Computed values

* β-MgH2 in #205: WC (remark: doubtful: it includes the strain energy of another functional's geometry) energy relative to the Pbcn phase 20.00 meV per atom
* tetragonal GeO2, TiO2 (rutile) type input geometry: rigid-ion Morse (force field) energy relative to the Pbcn phase -42.78 meV per atom
* TiO2-B: rigid-ion Morse (force field) (remark: doubtful: it relaxed to a cell whose proportions differ from the given one's by over 8%) energy relative to the Pbcn phase 19.56 meV per atom
* ZrO2 in #137: PBEsol energy relative to the Pbcn phase -49.13 meV per atom
* high-temperature clinoenstatite (MgSiO3) in C2/c: LDA energy relative to the Pbcn phase 0.920 meV per atom